Simulation summary

According to r2SCAN, an O atom (neighbours Ga at 1.82 Å (which has 4 O), Zn at 1.92 Å (4 O), In at 2.14 Å (6 O); 3.97 Å from the defect) at interstitial H (charge -1; as H on metal; nearest metals Zn at 1.7 Å, In at 1.8 Å, Zn at 2.9 Å, In at 3.2 Å and Ga at 3.3 Å) in low-density a-InGaZnO4 (ρ = 4.75 g/cm³) (remark: such values missed their lab check; a learned potential made the glass; usually not the lowest form at this charge) has a nuclear quadrupole coupling constant C_Q of ¹⁷O of 5.21 MHz and an EFG asymmetry parameter η of 0.26.